Computed values

Within HSE06 on r2SCAN geometries, an In atom (bonded to 5 O; 2.66 Å from the defect) at interstitial H (charge -1; as a hydroxyl; nearest metals In at 2.3 Å, In at 2.6 Å, In at 2.7 Å, In at 2.9 Å and In at 3.0 Å) in amorphous-phase In2O3 (remark: such values missed their lab check, which had only other elements; a learned potential made the glass; metals trap two of the electrons, and in HSE06 such forms are almost never as stable as charge +1; includes a lasting rearrangement of the glass) is found to have a ¹¹⁵In nuclear quadrupole coupling constant (C_Q) of -279 MHz. a Si dangling bond (backed by three Si) near the interface of SiO2 on Si(001) (0.7 Å into the Si from interface 2, total charge -1, reaction: Si-H + H in a bond of the channel → bare Si + H2) was studied in r²SCAN (remark: one path at one site in one model; the bonds that change differ from those named; the same calculation in HSE06 missed its lab check), where its energy of the initial state relative to the neutral dangling bond alone, H2 in the gas and an electron at the conduction edge of Si equals 0.00 eV, its energy of the transition state relative to the neutral dangling bond alone, H2 in the gas and an electron at the conduction edge of Si equals 0.78 eV and its energy of the final state relative to the neutral dangling bond alone, H2 in the gas and an electron at the conduction edge of Si equals -0.18 eV. A surface Zn atom (bonded to 4 O; 1.3 Å below the adsorbate-free surface's top heavy atom; one of 2 alike) beside the adsorbed product of the step O-H* + ZnMe2 → O-ZnMe* + CH4 on hydroxylated wurtzite ZnO(0001), with 5.6 bridging OH per nm² (coverage 0.92 per nm²) was studied in r2SCAN ΔSCF on r2SCAN+rVV10 geometries (remark: its lab check passed, but had no case like this; the slab has an unscreened polarization field; the slab's own field lowers the top's lines by roughly 0.2 eV against the substrate's; the product may have lower forms), where its ΔE_B(Zn 2p3/2) relative to the substrate line equals 0.36 eV and its Zn 2p3/2 CLS in the initial-state approximation, relative to the substrate peak equals 0.26 eV. An O atom (bonded to 3 In; to 3 In and 1 Zn without the defect; 3.38 Å from the defect) at an O vacancy with one H 2.9 Å away (charge -1; as H on metal; the missing O was bonded to 2 In and 2 Ga; the metals nearest to the vacant site are Zn at 0.9 Å, In at 2.2 Å, In at 2.4 Å, Ga at 2.6 Å and Zn at 3.4 Å) in In-Ga-Zn oxide (amorphous, 2:3:1 metal atomic ratio) was studied in r²SCAN (remark: such values missed their lab check; a learned potential made the glass; metals trap two of the electrons, and in HSE06 such forms are almost never as stable as charge +1), where its ¹⁷O C_Q equals 5.95 MHz and its electric-field-gradient (EFG) asymmetry η equals 0.38. The 30 In atoms in In-Ga-Zn oxide (amorphous, 5:1:6 metal atomic ratio) (quenched structure 5, no defects) was studied in LAK on r2SCAN geometries (remark: such values missed their lab check, which had only other elements; a learned potential made the glass), where its site-averaged absolute value of C_Q for ¹¹⁵In (all In sites) equals 193 MHz, its mean abs(C_Q) of ¹¹⁵In (19 sites, In–O CN = 5) equals 202 MHz and its mean abs(C_Q) of ¹¹⁵In (10 sites, In–O CN = 6) equals 178 MHz. The band of the rock of CH3 bonded to N (the 3rd highest in wavenumber of 3 such; 2 modes per cell) at the reacting site after the step SiMe3(NMe2) → SiMe3* + NMe2* on clean β-Ga2O3(010) surface (computational cell 1.4 nm² in area) was studied in rev-vdW-DF2 (remark: such values missed their lab check in r2SCAN+rVV10; the product may have lower forms), where its intensity-weighted ⟨ν̃_harm⟩ equals 1101 cm-1. Within r2SCAN on r2SCAN+rVV10 geometries, a C atom (bonded to 3 H and C) of intact adsorbed RuCpEt(CO)2 on clean W(110) surface (θ = 0.88 nm⁻²) is found to have a Bader effective charge of carbon in the ground state of 0.01 e, a q_Bader(C) with the core hole (hole charge included) of -1.12 e and an increase in the adsorbate's Bader electron population with the core hole (an overestimate of the charge transfer) of 0.61. Within HSE06 on r2SCAN geometries, an O atom (bonded to 2 In and 1 Zn; 3.32 Å from the defect) at an O vacancy with one H 2.2 Å away (charge -1; as H on metal; the missing O was bonded to 2 In and 1 Zn; the metals nearest to the vacant site are In at 1.6 Å, Zn at 1.7 Å, In at 2.4 Å, Ga at 3.3 Å and In at 3.5 Å) in In-Ga-Zn oxide (amorphous, 3:1:1 metal atomic ratio) (remark: such values missed their lab check; a learned potential made the glass; it may ionize in a larger cell; metals trap two of the electrons, and in HSE06 such forms are almost never as stable as charge +1) is found to have a ¹⁷O C_Q of 5.42 MHz. Within PBEsol + non-self-consistent spin-orbit coupling on rescaled r2SCAN geometries, an isolated 1.17 nm thick (111) slab of HfN (Fm-3m) (9 atomic planes, both outermost planes Hf, [1-21] transport at 300 K) (remark: not checked against measurements; functionals differ widely on its moments) is found to have a ballistic conductance per width G/W at -0.2 eV relative to the Fermi level of 11.4 G₀/nm, a ballistic conductance per width G/W at -0.1 eV relative to the Fermi level of 12.5 G₀/nm, a ballistic conductance per width G/W at +0.1 eV relative to the Fermi level of 11.9 G₀/nm and a ballistic conductance per width G/W at +0.2 eV relative to the Fermi level of 10.7 G₀/nm. The band of the N-H stretch of weakly hydrogen-bonded NH bonded to two Si (one mode per cell) at the reacting site after the step N-H* + HfCl4 → N-HfCl3* + HCl on β-phase Si3N4 (0001) surface with areal densities of 6.0 NH2/nm² and 6.0 NH/nm² (computational cell 1.5 nm² in area) was studied in PBEsol (remark: the product may have lower forms), where its mean bond length ⟨r⟩ of the stretching bonds equals 1.026 angstrom. The band of the bend of OH bonded to Si and Zr (one mode per cell) at the reacting site after the step Zr-O-H* + HfCl4 → Zr-O-HfCl3* + HCl (earlier: ZrCl4 binds at O-H and loses Cl as HCl, then H2O replaces the grafted group's Cl with OH, releasing HCl (three times)) on OH-terminated α-cristobalite SiO2(101) with 4.9 single Si-OH groups per nm² (computational cell 1.6 nm² in area) was studied in r2SCAN+rVV10 (remark: not checked against measurements; the product may have lower forms), where its I_IR per cell (E ⊥ surface) equals 150 km/mol. Si dangling-bond defect of the Si_2O≡Si type near the interface of Al2O3 on Si(001) (0.6 Å into the Si from interface 1, the upper (001) face of Si against Al2O3, total charge 0, reaction: Si-H + NH3 → Si-NH2 + H2) was studied in RPBE (remark: one path at one site in one model; the bonds that change differ from those named; not checked against measurements), where its initial-state energy E_IS referenced to the isolated neutral passivated dangling bond and NH3(g) equals 1.03 eV and its transition-state energy E_TS referenced to the isolated neutral passivated dangling bond and NH3(g) equals 1.91 eV.